Computed values

r2SCAN gives a Ga atom (with a share of the trapped electrons; neighbours O at 1.86, 1.91 and 1.91 Å; nearest metal Ga at 2.57 Å; 1.65 Å from the defect) at an O vacancy (charge 0; the missing O was bonded to 2 Ga and 1 Zn; nearest metals Ga at 1.4 Å, Ga at 1.7 Å, Zn at 2.0 Å, Zn at 3.0 Å and In at 3.2 Å) in amorphous multicomponent oxide with In, Ga and Zn cations in a mole ratio of 2:1:2 (remark: not checked against measurements; a learned potential made the glass; with the core hole its sign may differ) an initial-state ΔBE(Ga 1s) vs. the Ga mean in the defect-free film of 0.09 eV and a Ga 1s BE shift (initial state only, same atom, defective minus pristine) of 0.14 eV.
r2SCAN gives a Ga atom (bonded to 4 O; 3.05 Å from the defect) at interstitial H (charge -1; as H on metal; nearest metals Zn at 1.7 Å, Zn at 1.7 Å, Ga at 2.6 Å, Zn at 2.7 Å and Ga at 3.0 Å) in amorphous multicomponent oxide with In, Ga and Zn cations in a mole ratio of 1:3:6 (remark: not checked against measurements; a learned potential made the glass; usually not the lowest form at this charge; without the cell's charged background, about 0.2 eV higher per unit of positive charge; with the core hole its sign may differ) an initial-state ΔBE(Ga 1s) vs. the Ga mean in the defect-free film of -0.10 eV and a Ga 1s BE shift (initial state only, same atom, defective minus pristine) of -0.09 eV.
r2SCAN gives a Ga atom (bonded to 5 O; 2.94 Å from the defect) at interstitial H (charge +1; as a hydroxyl; nearest metals Ga at 2.5 Å, In at 2.6 Å, In at 2.7 Å, In at 2.9 Å and Ga at 2.9 Å) in a-InGaZnO4 (remark: not checked against measurements; a learned potential made the glass; includes a lasting rearrangement of the glass; without the cell's charged background, about 0.2 eV higher per unit of positive charge; with the core hole its sign may differ) an initial-state ΔBE(Ga 1s) vs. the Ga mean in the defect-free film of 0.02 eV and a Ga 1s BE shift (initial state only, same atom, defective minus pristine) of 0.09 eV.
r2SCAN gives a Ga atom (bonded to 5 O; 3.67 Å from the defect) at interstitial H (charge -1; as H on metal; nearest metals Ga at 1.6 Å, In at 2.7 Å, Zn at 2.8 Å, In at 3.1 Å and Ga at 3.5 Å) in amorphous multicomponent oxide with In, Ga and Zn cations in a mole ratio of 2:2:1 (remark: not checked against measurements; a learned potential made the glass; usually not the lowest form at this charge; includes a lasting rearrangement of the glass; without the cell's charged background, about 0.2 eV higher per unit of positive charge; with the core hole its sign may differ) an initial-state ΔBE(Ga 1s) vs. the Ga mean in the defect-free film of -0.23 eV and a Ga 1s BE shift (initial state only, same atom, defective minus pristine) of 0.01 eV.
r2SCAN gives a Ga atom (bonded to 5 O; 3.16 Å from the defect) at an O vacancy holding one H (charge +1; as H on metal; the missing O was bonded to 3 In and 1 Ga; nearest metals In at 2.2 Å, In at 2.3 Å, Zn at 2.8 Å, In at 2.8 Å and Ga at 3.3 Å) in amorphous multicomponent oxide with In, Ga and Zn cations in a mole ratio of 4:1:1 (remark: not checked against measurements; a learned potential made the glass; without the cell's charged background, about 0.2 eV higher per unit of positive charge; with the core hole its sign may differ) an initial-state ΔBE(Ga 1s) vs. the Ga mean in the defect-free film of 0.29 eV and a Ga 1s BE shift (initial state only, same atom, defective minus pristine) of 0.04 eV.
r2SCAN gives a Ga atom (bonded to 4 O; 3.98 Å from the defect) at an O vacancy (charge 0; the missing O was bonded to 3 Ga; nearest metals Ga at 1.5 Å, Ga at 1.7 Å, Ga at 2.2 Å, Ga at 3.3 Å and Ga at 3.5 Å) in a-Ga2O3 (remark: not checked against measurements; a learned potential made the glass; with the core hole its sign may differ) an initial-state ΔBE(Ga 1s) vs. the Ga mean in the defect-free film of 0.04 eV and a Ga 1s BE shift (initial state only, same atom, defective minus pristine) of 0.10 eV.
r2SCAN gives a Ga atom (bonded to 5 O; 3.68 Å from the defect) at interstitial H (charge -1; as a hydroxyl; nearest metals Ga at 2.4 Å, Ga at 2.5 Å, In at 2.6 Å, Ga at 2.7 Å and In at 2.9 Å) in amorphous multicomponent oxide with In, Ga and Zn cations in a mole ratio of 1:4:1 (remark: not checked against measurements; a learned potential made the glass; metals trap two of the electrons, and in HSE06 such forms are almost never as stable as charge +1; includes a lasting rearrangement of the glass; without the cell's charged background, about 0.2 eV higher per unit of positive charge; with the core hole its sign may differ) an initial-state ΔBE(Ga 1s) vs. the Ga mean in the defect-free film of -0.54 eV and a Ga 1s BE shift (initial state only, same atom, defective minus pristine) of -0.29 eV.
r2SCAN predicts that a Ga atom (bonded to 4 O; 3.85 Å from the defect) at an O vacancy (charge 0; the missing O was bonded to 1 In and 2 Ga; nearest metals Ga at 1.5 Å, Ga at 1.6 Å, In at 2.7 Å, Zn at 3.3 Å and In at 3.5 Å) in amorphous multicomponent oxide with In, Ga and Zn cations in a mole ratio of 1:3:2 (remark: not checked against measurements; a learned potential made the glass; with the core hole its sign may differ) has an initial-state ΔBE(Ga 1s) vs. the Ga mean in the defect-free film of 0.08 eV and a Ga 1s BE shift (initial state only, same atom, defective minus pristine) of -0.06 eV.